Simulation summary

crystal  space group  functional  density of states within about 0.4 eV of the Fermi level [states/eV per atom]
HfPdSi  P31m, No. 157  HISS  0.274